Calculated properties

Calculations on a substitutional As impurity at the Ge site (As_{Ge}) (next to 2 Ge and 8 Ti) in Ti4TaGe3 (C2/c) (sublattice concentration 1/12) with HSE06 yield a ΔE_sub of -0.48 eV. Calculations on ordered Sn0.5Ge0.5O2 (C2/m) with r2SCAN yield a volume of 13.2 Å³/atom. With PBEsol, we obtain for a (100) slab of UPS (P4/nmm) (11.1 Å thick) a magnetization M of 0.68 μB per atom. With r2SCAN+D3(BJ), we obtain for a neutral Si-site vacancy (V_{Si}) (3-fold site) in Si6C5Ge (C222) (48 atoms per supercell, pure elements as reference) (remark: doubtful: the cell isn't fully relaxed) a formation enthalpy of 1.40 eV. With HSE06, we obtain for MgAlFe2Ni4C2 (I4/mmm) a theoretical band gap of 0.00 eV. Calculations on a neutral Co-site vacancy (V_{Co}) in Hf2CoCu3Al2 (P3m1) (32 atoms per supercell) with HSEsol yield an average DOS within approximately ±0.4 eV of the Fermi level of 0.371 states/eV per atom. With vdW-DF2, we obtain for the (0001) surface of Fe7Co2 (P-3m1) (14.6 Å film) an electron work function of 3.65 eV. Calculations on Ru3GaAl2 (Cmmm) with SevenNet-0 (machine-learned potential) yield a bulk modulus B_0 of 173 GPa. Calculations on a neutral Sn-site vacancy (V_{Sn}) (4-fold site) in Ba2Pd4AuSn3 (P-4m2) (40 atoms per supercell) with r2SCAN yield an average DOS within approximately ±0.4 eV of the Fermi level of 0.481 states/eV per atom. Calculations on a substitutional Zr impurity at the Ca site (Zr_{Ca}) in infinite-layer CaCuO2 (sublattice concentration 1/8) with HSE06 yield an average DOS within approximately ±0.4 eV of the Fermi level of 0.130 states/eV per atom. Calculations on ordered Mg0.5Cd0.5TiN2 (Pc) with PET-OMat-S+D3(BJ) (machine-learned potential) yield a bulk modulus B_0 of 145 GPa. With PBEsol, we obtain for a neutral La-site vacancy (V_{La}) in La2Ni9Si (Cmmm) (36 atoms per supercell, pure elements as reference) a formation enthalpy of 4.83 eV.